Computed values

crystal; symmetry; system; experiment; theory; remark; result
Bi2AuTb; No. 129; -; -; r²SCAN; -; "mass density 12.33 g cm⁻³; energy relative to competing phases 73 meV/atom; DOS at E_F 0.33 per eV per atom"
CoTa4C2; No. 63; -; -; r²SCAN; -; "maximum local moment m_max 1.06 Bohr magnetons; saturation magnetic polarisation J_s 0.00 T; magnitude of the spin polarisation P at the Fermi energy 0.00 %; E(lowest non-FM order) − E(FM) -10 meV per magnetic atom"
tephroite (Mn2SiO4); -; -; -; r2SCAN+U; -; "phonon mean free path at 50% cumulative lattice thermal conductivity at 300 K (BTE, r2SCAN+U) 22.9 nm; four-phonon contribution to the total scattering rate of heat-carrying phonons at 300 K (BTE, r2SCAN+U) 8.3 %"
Pd4Sc3; No. 148; -; -; r²SCAN; -; atomic volume 17.4 A^3/atom
AlTi2C MAX phase; -; -; resistivity = 36 μΩ cm (211 MAX phase, 300 K); GGA-PBEsol; -; electrical resistivity at 300 K 11.2 μΩ-cm
SrAs2S4; P1; -; -; HSE; -; "electron complexity factor (HSE06) 3.3; HSE06 conduction-band effective mass in the light-mass direction 0.16 m₀; largest principal electron effective mass (HSE06) 1.91 m₀; minimum same-k energy spacing from the lowest conduction band to the next near the conduction band minimum in HSE06 0.50 eV; assured HSE06 conduction-band complexity factor 3.3; assured m*_DOS,e (HSE06) 0.87 m₀"
NbNa2RbO4; No. 121; -; -; r²SCAN; -; r2SCAN high-frequency relative permittivity 2.74
Hg3GeO4; No. 1; -; -; r2SCAN, of the electrons alone, at long wavelengths; -; "birefringence Δn 0.559; refractive index (RI) 2.213"
Nb3B4; No. 71; -; -; time-dependent r2SCAN; -; main peak position of the TDDFT energy-loss function 23.5 eV
BaBiAs2; C2/m; -; -; HSE06, intrinsic part, bands filled at 300 K; -; "HSE06 SHC -32 ħ/e S/cm; HSE06 spin Hall conductivity with spin polarization parallel to the spin current 91 ħ/e S/cm"
HfCuRbSe3; No. 11; -; -; r²SCAN; -; "κ_ph,a (300 K, r2SCAN BTE) 0.77 W m⁻¹ K⁻¹; lattice contribution to the thermal conductivity along b at 300 K (Boltzmann transport, r2SCAN meta-GGA) 2.25 W m⁻¹ K⁻¹; lattice thermal conductivity along [001] at 300 K obtained by solving the BTE with r2SCAN force constants 0.85 W m⁻¹ K⁻¹; MFP below which phonons contribute 50% of κ_lat at 300 K (r²SCAN, BTE) 18.7 nm; r2SCAN-BTE orientationally averaged lattice thermal conductivity at 300 K in the isotopically pure limit 1.40 W m⁻¹ K⁻¹; four-phonon scattering rate of heat-carrying phonons normalized to their total rate at 300 K (Boltzmann equation, r2SCAN functional) 12.1 %"
V2DyK3O8; No. 164; -; -; HSE; 4f levels left out; computed direct gap E_g^dir 5.10 eV
Ag2InGaO4; C2/m; wavelength: 355, thickness: 2000, diameter: 80, bias: 5, gap: HSE06, bands: semilocal, hole mobility: 12; -; a photodiode's simulation (drift-diffusion from r2SCAN and HSE06, with an input set by hand); with an input set by hand; "photodetector bandwidth 2.77 GHz; quantum efficiency η at λ = 355 nm 89 %; bandwidth-efficiency product 2.47 GHz; photodiode saturation current density 379.9 A/cm²"
Pt2Rh5; No. 139; -; -; r²SCAN; -; bulk elastic modulus 280 GPa
RuMoNb2; No. 225; -; -; r²SCAN; -; "current spin polarization (I_maj − I_min)/(I_maj + I_min) 0.00 %; smallest unscreened plasma frequency for any polarisation direction 4.64 eV; free-carrier plasma frequency along the direction where it is highest 4.64 eV; ρλ figure of merit 14.6 10⁻¹⁶ Ω m²; product of bulk resistivity and mean free path along the most favourable axis 14.6 10⁻¹⁶ Ω m²; product of bulk resistivity and mean free path along the least favourable axis 14.6 10⁻¹⁶ Ω m²"
Zr2YN3; No. 164; spin-orbit: if heavy; -; r2SCAN with the coupling to phonons; -; γ (r2SCAN, with SOC correction if any) 6.11 mJ/(mol K²)
Al2GeSe; No. 122; -; -; r2SCAN+rVV10; -; formation enthalpy -0.42 eV atom⁻¹
ZrHf3N4; No. 166; -; -; r²SCAN; -; magnetic moment per atom 0.00 μ_B/atom
LiGdCuTe4; Pmm2; (103) surface; -; r²SCAN; -; γ_surf 0.15 J m-2
Ga2Rb3As2; No. 71; -; -; vdW-DF-cx; -; formation enthalpy -0.41 eV atom⁻¹
Y2B3C2; No. 65; -; -; r2SCAN, for the best-conducting or the mean polarisation; above a zero of ε1 at 1.98 eV that is too damped to count; lowest plasmon energy for the most conductive or the average polarisation 15.69 eV
Rb2N2Cl; No. 12; -; -; vdW-DF3-opt2; -; atomic volume 26.5 A^3/atom
Ti3Au4; I4/mmm; -; -; r²SCAN; -; "mass density 13.12 g cm⁻³; energy relative to competing phases 8 meV/atom; atomisation energy per atom 4.41 eV atom⁻¹; DOS at E_F 0.48 per eV per atom"
Li3As; No. 194; -; -; r²SCAN; -; "κ_ph,a (300 K, r2SCAN BTE) 3.35 W m⁻¹ K⁻¹; lattice contribution to the thermal conductivity along b at 300 K (Boltzmann transport, r2SCAN meta-GGA) 3.35 W m⁻¹ K⁻¹; lattice thermal conductivity along [001] at 300 K obtained by solving the BTE with r2SCAN force constants 3.27 W m⁻¹ K⁻¹; MFP below which phonons contribute 50% of κ_lat at 300 K (r²SCAN, BTE) 13.6 nm; r2SCAN-BTE orientationally averaged lattice thermal conductivity at 300 K in the isotopically pure limit 3.34 W m⁻¹ K⁻¹; four-phonon scattering rate of heat-carrying phonons normalized to their total rate at 300 K (Boltzmann equation, r2SCAN functional) 11.0 %"
Na3GeTaSi3O12; No. 9; -; -; r²SCAN; -; "shear modulus 61 GPa; Young modulus 156 GPa"
Sb3Te2; No. 166; -; -; r2SCAN+rVV10; -; a* minus b* in the CIE L*a*b* colour space 1.7
NiY3Ge2; No. 62; (201) facet; -; r2SCAN+rVV10; -; vacuum work function 3.66 eV
Cs3SCl; No. 62; (010) facet; -; r²SCAN; -; γ_surf 0.14 J m-2
GeCl; No. 166; -; -; Boltzmann equation in r2SCAN+D4; -; mean fractional phonon linewidth ⟨Γ/ω⟩ at T = 300 K from vdW-corrected r²SCAN 9.5 %
Sn2Rb2S3; No. 199; -; -; r2SCAN+rVV10; -; "shear modulus 3 GPa; Young modulus 7 GPa"
Ga2BAs3O12; P63/m; (0001) surface; -; r²SCAN; -; ionization energy 7.14 eV
Na2CaBi2Nb4O15; Cmc21; -; -; Boltzmann equation in r2SCAN; -; "off-diagonal fraction κ_OD/κ_L at 300 K (BTE, r2SCAN) 56.29 %; mean relative phonon linewidth at 300 K (BTE, r2SCAN) 4.58 %; mean κ_lat at T = 300 K obtained by solving the phonon Boltzmann equation with r2SCAN force constants 1.53 W m⁻¹ K⁻¹; r2SCAN orientationally averaged lattice thermal conductivity κ_lat for 50 nm grains at 300 K 1.5 W m⁻¹ K⁻¹"